Formula; Symmetry; Case; Method; Remark; Result
LiSbO2; No. 51; -; HSE06@PBE; -; theoretical band gap 2.61 eV
CrHfN2; No. 156; on the lattice of HfWN2; r2SCAN meta-GGA; -; net magnetic moment 0.84 μB/atom
Li2PbSrH6; P4/mmm; on the lattice of Li2BaSrH6; DFT (PBEsol); -; "mean distance to the nearest neighbour 2.080 Å; mean distance from the Pb site to its 12 nearest neighbours 2.746 Å"
BiSb3SeTe5; No. 160; -; PET-MAD-S 1.6+D3(BJ) (machine-learned potential); -; bulk modulus 32 GPa
GeSi5C6; No. 156; +1.5% uniaxial strain along [11-20]; GFN1-xTB (tight binding); -; theoretical smallest direct gap 2.986 eV
NbBiCa2O6; No. 123; -; r2SCAN meta-GGA; doubtful: it includes the strain energy of another functional's geometry; formation energy -2.33 eV/atom
ordered Si0.5Ge0.5; No. 11; +2% biaxial strain in the (001) plane; MACE-MPA-0 (machine-learned potential); -; "energy relative to the unstrained cell 8.576 meV/atom; mean in-plane stress, positive in tension 3.063 GPa"
Sn2CdO5; No. 63; -; DFT (PBE); -; longest distance from Cd to its first shell of neighbours 2.489 Å